Computed values

wurtzite-type Al0.75Sc0.25N doped with hafnium on 2.08% of the cation sites and carbon on 2.08% of the anion sites, relaxed lattice parameters and positions (zero stress), one Al35Sc12HfCN47 SQS, no configurational averaging / DFT (LDA) (remark: not checked against measurements) / lattice constant a: 3.220 Å / lattice constant c: 4.929 Å
isolated slab with 6 metal-atom layers built from bulk ferroelectric Pca21 HfO2 in the (100) orientation, c is the polar axis, 3 O exchanged for 2 N, 1× per 25 Å² on each surface / r2SCAN+rVV10 (remark: not checked against measurements) / mean cation Bader charge in cation layer 1 (counted from the surface, mean of both faces): 2.44 e / mean cation Bader charge in cation layer 2 (counted from the surface, mean of both faces): 2.53 e / mean cation Bader charge in cation layer 3 (counted from the surface, mean of both faces): 2.66 e